{"compound": "galena (lead monosulfide)", "space_group": "Fm-3m", "system": "interstitial Ag atom", "method": "DD-RSH-CAM", "nearest-neighbor Ag-S distance (charge state +1) [Å]": 2.64}